Computed values

DFT-r2SCAN predicts that chalcopyrite ZnSiAs2 (space group I-42d) has a number of electrons in occupied 3d states per Zn atom of 10, a centre of gravity of the occupied Zn 3d states with respect to the top of the valence band of -6.98 eV, a number of electrons in occupied 3p states per Si atom of 2.4, a number of electrons in occupied 4s states per As atom of 1.6, a centre of gravity of the occupied As 4s states with respect to the top of the valence band of -11.10 eV and a number of electrons in occupied 4p states per As atom of 4.0. DFT-r2SCAN gives Nb₂Fe₃Pt₄ (space group C2/m) a number of electrons in occupied 4d states per Nb atom of 4.3, a Nb 4d-band center vs. E_F (occupied states) of -3.06 eV, a number of electrons in occupied 3d states per Fe atom of 6.6, a Fe 3d-band center vs. E_F (occupied states) of -3.02 eV, a number of electrons in occupied 5d states per Pt atom of 8.9 and a Pt 5d-band center vs. E_F (occupied states) of -4.14 eV. DFT-r2SCAN predicts that Cs₂Pb(NO₃)₂Cl₂ (space group I4₁/amd) has a number of electrons in occupied 2p states per N atom of 1.8, a centre of gravity of the occupied N 2p states with respect to the top of the valence band of -8.42 eV, a number of electrons in occupied 3p states per Cl atom of 5.6, a centre of gravity of the occupied Cl 3p states with respect to the top of the valence band of -2.01 eV, a number of electrons in occupied 2p states per O atom of 4.5 and a centre of gravity of the occupied O 2p states with respect to the top of the valence band of -3.82 eV. DFT-r2SCAN predicts that MoZn7 (space group Fm-3m) has a number of electrons in occupied 4d states per Mo atom of 6.4, a Mo 4d-band center vs. E_F (occupied states) of -1.85 eV, a number of electrons in occupied 3d states per Zn atom of 10 and a Zn 3d-band center vs. E_F (occupied states) of -7.66 eV.